First-principles data

## LiAg2Ga (space group Fm-3m, no. 225), Hg-on-Ga substitution, substituted fraction x = 1/8
DFT (LDA) results
mean density of states in a window of roughly ±0.4 eV centred on EF: 0.268 states/eV per atom

## Cu2Al3 (space group I4/mmm), (101) surface, 8.2 Å film
DFT-r2SCAN results
work function φ: 4.40 eV

## ordered Hf0.25Zr0.5Ti0.25N (space group Pmm2, no. 25), neutral Zr-on-Hf antisite, supercell size: 32 atoms
DFT-r2SCAN results
average outward displacement of the defect's nearest neighbors: 0.035 Å
largest host-atom relaxation distance: 0.040 Å

## PbHgTe2 (space group P3m1, no. 156), isolated sheet, 1L nanosheet
r2SCAN+D3(BJ) results
average nearest-neighbor distance: 2.889 Å
height difference Δz between the highest and lowest atoms: 5.368 Å
lattice parameter a: 4.551 Å

## ordered Ge1.5Si1.5N4 (space group R3, no. 146)
PBE0 results
calculated widest gap in the density of states around EF: 5.159 eV
calculated HOMO-LUMO energy gap ΔEHL: 5.159 eV

## CdZn2S3 (space group I-4m2)
DFT-PBE results
volume per atom: 22.0 Å^3/atom

## BiSbAsPO8 (space group Pm, no. 6)
DFT-HSE06 results
calculated band gap: 4.66 eV

## behierite (BTaO4), (110) slab, thickness t = 13.2 Å
HSE06@PBE results
calculated minimum direct energy gap: 5.345 eV

## In5Sn (space group R32, no. 155), ε_biaxial = +2%, strain plane (0001)
DFT-r2SCAN results
mean density of states in a window of roughly ±0.4 eV centred on EF: 0.465 states/eV per atom

## SnCrTe3, isolated sheet
DFT-PBEsol results
net magnetic moment μ: 0.60 μB per atom

## MoTiS3Te (space group P3m1, no. 156)
DFT-PBEsol results
remark: doubtful
mean density of states in a window of roughly ±0.4 eV centred on EF: 0.474 states/eV per atom
spin polarization near the Fermi level: 9.11 %

## BiSbBr6 (space group C2, no. 5), isolated sheet, 1L nanosheet
vdW-DF-cx results
electron affinity χ: 4.29 eV